2H-molybdenum(IV) selenide, Pd replacing Mo by r2SCAN+rVV10 with HSE06 band edges -> highest stable charge state 1 e
α-cristobalite SiO2(101) surface with 4.9 single silanol groups per nm², C atom (in C10H10O3Sc; bonded to H, O and 2 C; one of 2 alike) of the adsorbed product of the step O-Sc(C5H5)2* + O3 → O-Sc(C5H5)(C5H5O3)* (earlier: ScCp3 binds at O-H and loses Cp as CpH), adsorbed at an areal density of 0.61/nm² by HSE06 ΔSCF on r2SCAN+rVV10 geometries (remark: not checked against measurements; the product may have lower forms) -> core-level C 1s binding-energy shift (relative to C bonded to H, 2 C and Sc in gaseous ScCp3) 2.13 eV
the reaction (CH3)3CNH2* → CH3C(CH2)(CH3)NH2* + H* on Mo(110) precovered with 1.1 PhMe per nm², 1.75 nm² cell by harmonic transition-state theory on RPBE//rev-vdW-DF2 (remark: any barrier to entering the layer is left out; may be too fast, as any rise to the separated fragments isn't counted) -> log10 of the reactive sticking coefficient at 300 °C, neglecting site blocking by the layer -10.9
Ir(CH2CHCH2)3* + O* → Ir(CH2CHCH2)2* + CH2CH(CH2)O* on Ir(100) by optB88-vdW//rev-vdW-DF2 (remark: this method puts whole depositions too far uphill) -> energy of reaction with all species adsorbed separately -3.81 eV
clean TiN(100), Ta atom (bonded to 5 F, and to N of the surface) of intact adsorbed TaF5, adsorbed at an areal density of 0.86/nm² by r2SCAN ΔSCF on r2SCAN+rVV10 geometries (remark: its lab check passed, but had no case like this; its calibration, in a metal, may not carry over; less sure for a transition metal in a compound) -> Ta 4f7/2 BE (vs. EF, one-point calibration to experiment) 25.75 eV
the aqueous reaction Si(OH)3(OCH2CH3) + H3PO4 → CH3CH2OH + Si(OH)3(OP(O)(OH)2), undissociated molecules at 1 mol/L in pure water, no explicit solvent by PBE0-D3(BJ)/SMD//B3LYP-D4 (remark: checked against only a few measurements) -> G(products) − G(reactants) at 25 °C -3.3 kJ/mol
orthorhombic titanium disilicide (Fddd), Sb diffusing by the vacancy mechanism, replacing silicon, with a silicon-site vacancy as its partner, axes labelled in order of increasing length a, b, c by PBEsol on r2SCAN geometries (remark: not checked against measurements) -> solute–vacancy binding energy (positive = attractive) 0.51 eV
amorphous indium zinc oxide with an atomic In:Zn ratio of 1:5, Zn atom (bonded to 4 O; 2.27 Å from the defect) at interstitial H (charge +1; as a hydroxyl; nearest metals Zn at 2.3 Å, Zn at 2.4 Å, Zn at 2.5 Å, Zn at 2.5 Å and Zn at 2.8 Å) by HSE06 on r2SCAN geometries (remark: such values missed their lab check; a learned potential made the glass; the sign means little, as η is near 1) -> ⁶⁷Zn NQCC (C_Q) 16.6 MHz
SiO2 on the polar faces of 4H-SiC, C atom (bonded to 3 Si at 1.84 to 1.90 Å and 1 Sb at 2.14 Å; bonded to the added Sb; 1.4 Å into the 4H-SiC from the interface at the Si face (0001) of 4H-SiC) at a Si dangling bond (backed by three C) with Sb in place of the Si (charge 0; 0.3 Å into the 4H-SiC from the interface at the Si face (0001) of 4H-SiC) in a stack by PBEsol ΔSCF on HSE06 geometries (remark: atoms' shifts narrowly missed their lab check; one small model of the interface) -> EB(C 1s, with defect) − EB(C 1s, same atom without defect) -0.12 eV, ΔEB^initial(C 1s) vs. the same atom without the defect 0.07 eV, core-hole screening contribution to the C 1s shift with respect to the same atom in the absence of the defect -0.19 eV
(Li, Sc) co-doped layered hexagonal ZnO with 8.33% Li and 8.33% Sc on the cation sites, layers held flat, unstressed, disorder represented by a single Zn40Li4Sc4O48 quasirandom cell by LDA (remark: not checked against measurements) -> relative energy with respect to the wurtzite phase 57.7 meV per formula unit
cubic lithium fluoride (Fm-3m), mode I cleavage on (111), interlayer spacing 1.15 Å at the cut, Li termination on one face and F on the other by r2SCAN -> cohesive stress at a rigid separation of 0.15 Å 15.4 GPa, cohesive stress at a rigid separation of 0.3 Å 25.8 GPa, cohesive stress at a rigid separation of 0.45 Å 35.6 GPa, cohesive stress at a rigid separation of 0.6 Å 40.4 GPa, cohesive stress at a rigid separation of 0.8 Å 44.6 GPa, cohesive stress at a rigid separation of 1.05 Å 47.5 GPa
gas-phase dissociative ionization e⁻ + TeH(OtBu) → Te(OtBu)⁺ + H + 2 e⁻ by CCSD(T)//ωB97X-D3(BJ) (remark: not checked against measurements) -> 0 K thermochemical limit for the reaction 10.54 eV
amorphous InGaZnO_x (In/Ga/Zn molar ratio 4/1/1), O atom (bonded to 2 In and 1 Ga; 3.18 Å from the defect) at interstitial H (charge -1; as H on metal; nearest metals Zn at 1.6 Å, In at 2.4 Å, Ga at 2.9 Å, In at 3.0 Å and In at 3.0 Å) by LAK on r2SCAN geometries (remark: such values missed their lab check; a learned potential made the glass; usually not the lowest form at this charge) -> NQCC C_Q for ¹⁷O 3.27 MHz
non-polar orthorhombic (Pbcn) HfO2 with S on 6.25% of the anion sites, stress-free, Hf32O60S4 cell by PBEsol (remark: not checked against measurements) -> pseudocubic lattice parameter, shortest axis 5.005 Å, middle pseudocubic lattice parameter 5.240 Å, longest pseudocubic axis 5.696 Å
gaseous ZrMeCl2, name: dichloro(methyl)zirconium by binary-encounter-Bethe (BEB) theory on G0W0 levels//ωB97X-D3(BJ) (remark: not checked against measurements) -> total electron-impact ionization cross section at 50 eV 14.7 Å², total electron-impact ionization cross section at 70 eV 15.2 Å², total electron-impact ionization cross section at 100 eV 14.5 Å², total electron-impact ionization cross section at 200 eV 11.2 Å², total electron-impact ionization cross section at 500 eV 6.39 Å², total electron-impact ionization cross section at 1000 eV 3.83 Å²
Σ9 (221) symmetric tilt boundary about [1-10] in fcc Al, with Ga on an Al site, areal density of 1 Ga per 0.48 nm² of interface, extension normal to the interface at 0 K, in-plane cell vectors frozen, 80-site bicrystal, minimum width 5.6 Å, interfaces 14 Å apart, strain relative to the Ga-free bicrystal length, tensile stress positive by PBEsol -> tensile stress at 0% strain 0.6 GPa, tensile stress at 3% strain 3.3 GPa, tensile stress at 6% strain 5.3 GPa, tensile stress at 9% strain 6.8 GPa, tensile stress at 12% strain 7.3 GPa, tensile stress at 15% strain 7.9 GPa